We ran DFT-PBEsol on the (10-10) surface of HfCoAl [P-62m] (11.8 Å film) and found that its surface energy γ is 2.4 J m⁻².

We ran WC on a (11-20) slab of hexagonal BaAuSn intermetallic [P-6m2] (7.3 Å film) (remark: doubtful: it includes the strain energy of another functional's geometry) and found that its surface energy γ is 0.9 J m⁻².

We ran r2SCAN+rVV10 on the (100) surface of MnGe2 [I4/mcm] (11.7 Å film) and found that its surface energy γ is 1.6 J m⁻².

When a (110) slab of orthorhombic CrIr5 intermetallic [Amm2] (5.7 Å film) is calculated with DFT (r2SCAN) (remark: doubtful), the surface energy γ is 2.8 J m⁻².

When monoclinic titanium vanadium oxide TiVO4(010) [P2_1/m] (7.3 Å film) is calculated with DFT (r2SCAN), the surface energy γ is 0.5 J m⁻².

When a (10-10) slab of rhombohedral TiNbMo4Ru2 intermetallic [R-3m] (3.8 Å film) is calculated with DFT (r2SCAN), the surface energy γ is 2.6 J m⁻².

When orthorhombic hafnium titanium silicide HfTiSi4(110) [F222] (4.2 Å film) is calculated with DFT-PBEsol, the surface energy γ is 2.1 J m⁻².

We ran DFT (LDA) on hexagonal cesium silver gold telluride Cs2AgAuTe2(11-20) [P-6m2] (4.7 Å film) (remark: doubtful: it includes the strain energy of another functional's geometry) and found that its surface energy γ is 0.4 J m⁻².